compound; functional; shortest C–Al bond length between adsorbate and surface [Å]; shortest C–Cu bond length between adsorbate and surface [Å]; r_max(C–C), adsorbate-internal bonds [Å]; d(C–H) in the adsorbate [Å]
CH₂C(C)CH adsorbed on Al/Cu-terminated θ-CuAl₂ (101) slab; rev-vdW-DF2; 1.97; 2.01; 1.46; 1.10